Calculated properties

Task: estimate the r²SCAN+U result for cubic Ca$_3$Co$_3$Fe$_2$O$_{12}$ (Ia-3d, cubic).
Answer: ρ$_{calc}$ 4.26 g/cm^3 and E$_{hull}$ (compound itself excluded from the hull) 32 meV/atom